formula  space group  system  measured  functional  remark  result
Y2MnCrO6  P2_1/c  -  -  HSE  -  ε_inf 4.82; refractive index n 2.20; optical anisotropy Δn 0.088; R (below Eg) 0.140; electronic polarizability αe 14.9 Å³ per formula unit
ordered Ba0.25Sr0.75F2  Pm-3m  -  -  r²SCAN  -  one-dimensional rms displacement of Ba atoms at 0 K 0.036 Å; one-dimensional rms displacement of Sr atoms at 0 K 0.040 Å; one-dimensional rms displacement of F atoms at 0 K 0.064 Å
Yb2O2(CN2)  P-3m1  -  -  r²SCAN  -  enthalpy of formation -2.08 eV/atom
Ba4La2RuSbO12  C2/m  -  -  r²SCAN  -  Ba phonon band center 90 cm⁻¹; La phonon band center 152 cm⁻¹; Ru phonon band center 261 cm⁻¹; Sb phonon band center 244 cm⁻¹; O phonon band center 359 cm⁻¹
double perovskite Cs2NaInF6  -  electrons  -  HSE06 + spin-orbit coupling  -  Seebeck coefficient at 600 K and a carrier concentration of 1e+18 cm⁻³ -505 μV/K; Seebeck coefficient at 600 K and a carrier concentration of 1e+19 cm⁻³ -309 μV/K; Seebeck coefficient at 600 K and a carrier concentration of 1e+20 cm⁻³ -132 μV/K
Na5MoO4N  Cmcm  electrons  -  HSE06 + spin-orbit coupling  -  Seebeck coefficient at 300 K and a carrier concentration of 1e+18 cm⁻³ -640 μV/K; Seebeck coefficient at 300 K and a carrier concentration of 1e+19 cm⁻³ -443 μV/K; Seebeck coefficient at 300 K and a carrier concentration of 1e+20 cm⁻³ -250 μV/K; Seebeck coefficient at 300 K and a carrier concentration of 1e+21 cm⁻³ -89 μV/K
Zn2GaPN4  I-4  -  -  r²SCAN  -  low-frequency dielectric constant 10.0
ordered Mg0.75Zn0.25Te  P-43m  holes  -  HSE06 + spin-orbit coupling  -  highest power factor normalised by the relaxation time at 300 K 7.4 ×10¹⁰ W/(m K² s); highest power factor normalised by the relaxation time at 600 K 22 ×10¹⁰ W/(m K² s); highest power factor normalised by the relaxation time at 900 K 40 ×10¹⁰ W/(m K² s)
Mg6SnO8  Fm-3m  at 600 K  -  r²SCAN  -  lattice thermal conductivity 5.4 W/(m·K); κ_lat without phonon-isotope scattering 5.5 W/(m·K); phonon thermal conductivity κph in grains of size 100 nm 4.3 W/(m·K); lattice component of thermal diffusivity 1.5 mm²/s; volumetric specific heat at constant volume 3.70 MJ/(m³ K); heat-capacity-weighted anharmonic linewidth-to-frequency ratio in percent 4.0
hardystonite (Ca2ZnSi2O7)  -  -  -  r²SCAN  -  Frohlich constant for electrons 2.93; polaronic binding energy of a conduction electron 164 meV; polaron-renormalized electron effective mass 0.88 m_e; valence-band Fröhlich constant 8.25; average longitudinal optical (LO) phonon energy 54 meV
MnTaO4  P-1  at T = 300 K  -  r²SCAN+U  -  lattice thermal conductivity 8.5 W/(m·K); κ_lat without phonon-isotope scattering 8.5 W/(m·K); phonon thermal conductivity κph in grains of size 100 nm 5.4 W/(m·K); lattice component of thermal diffusivity 3.0 mm²/s; volumetric specific heat at constant volume 2.80 MJ/(m³ K); heat-capacity-weighted anharmonic linewidth-to-frequency ratio in percent 1.6
Au3AsS3  R3c  -  -  r²SCAN  -  highest polar LO phonon frequency 371 cm⁻¹
BaNdFe2O5  Pmma  -  -  r²SCAN+U and PBEsol+U  -  low-frequency dielectric constant 27.8
K2Fe(SO4)F3  Pbcn  -  -  r²SCAN+U  -  one-dimensional rms displacement of K atoms at 0 K 0.066 Å; one-dimensional rms displacement of Fe atoms at 0 K 0.043 Å; one-dimensional rms displacement of S atoms at 0 K 0.047 Å; one-dimensional rms displacement of O atoms at 0 K 0.069 Å; one-dimensional rms displacement of F atoms at 0 K 0.068 Å
Dy2Cu(SO4)2(TeO3)2  P-1  -  -  r²SCAN and HSE06  -  highest polar LO phonon frequency 1252 cm⁻¹
Ti3GeN2  P63/mmc  -  -  r²SCAN  -  V/N 11.6 Å³/atom
FeTa2S6  Cm  at T = 300 K  -  r²SCAN+rVV10  -  lattice thermal conductivity 23 W/(m·K); κ_lat without phonon-isotope scattering 23 W/(m·K); phonon thermal conductivity κph in grains of size 100 nm 8.6 W/(m·K); lattice component of thermal diffusivity 12 mm²/s; volumetric specific heat at constant volume 1.94 MJ/(m³ K); heat-capacity-weighted anharmonic linewidth-to-frequency ratio in percent 0.53
Ag3SbS4  Pmn2_1  holes  -  r²SCAN + spin-orbit coupling  The undoped crystal's own electrons and holes change the coefficient by 10 μV/K or more up to 10¹⁸ per cm³ at 600 K and up to 10¹⁹ at 900 K, and the second set's often at heavier doping and lower temperature too. Those values, of which some even have their sign reversed, hang on the gap, and on giving electrons and holes the same relaxation time. r2SCAN usually makes a gap too narrow. HSE06 gives these bands a gap of 1.20 eV  highest power factor normalised by the relaxation time at 300 K 9.6 ×10¹⁰ W/(m K² s); highest power factor normalised by the relaxation time at 600 K 27 ×10¹⁰ W/(m K² s); highest power factor normalised by the relaxation time at 900 K 38 ×10¹⁰ W/(m K² s)
MgTi2O5  Cmc2_1  -  MgTi2O5 (pseudobrookite type, Cmcm): static permittivity 16 (ceramic, 293 K, at 1 MHz)  r²SCAN  -  low-frequency dielectric constant 32.8
GdPS4  I4_1/acd  at T = 300 K  -  r²SCAN  -  median mean free path of heat-carrying phonons 73 nm; median group velocity vg of the heat carriers 2.3 km s⁻¹; κ-weighted median phonon relaxation time 24 ps
RbSc(SO4)2  P-3m1  holes  -  r²SCAN + spin-orbit coupling  -  Seebeck coefficient at 900 K and a carrier concentration of 1e+18 cm⁻³ 867 μV/K; Seebeck coefficient at 900 K and a carrier concentration of 1e+19 cm⁻³ 669 μV/K; Seebeck coefficient at 900 K and a carrier concentration of 1e+20 cm⁻³ 470 μV/K; Seebeck coefficient at 900 K and a carrier concentration of 1e+21 cm⁻³ 272 μV/K
Ba2HfTiO6  P4mm  at T = 600 K  -  r²SCAN  -  lattice thermal conductivity along the a axis 3.5 W/(m·K); lattice contribution to the b-axis thermal conductivity 3.5 W/(m·K); LTC along the c-axis 3.3 W/(m·K)
Sb2Te3  C2/m  holes  -  HSE06 + spin-orbit coupling  -  Seebeck coefficient at 300 K and a carrier concentration of 1e+18 cm⁻³ 366 μV/K; Seebeck coefficient at 300 K and a carrier concentration of 1e+19 cm⁻³ 184 μV/K; Seebeck coefficient at 300 K and a carrier concentration of 1e+20 cm⁻³ 85 μV/K; Seebeck coefficient at 300 K and a carrier concentration of 1e+21 cm⁻³ 25 μV/K
ordered Ga0.25Al0.75N  Cm  Ga 2p core level, reference: gallium, in space group 64  -  r²SCAN  -  binding energy relative to the valence band maximum 1115.26 eV; core-level shift -1.14 eV; initial-state term of the binding energy shift ΔEB -2.75 eV; final-state contribution to the core-level shift 1.61 eV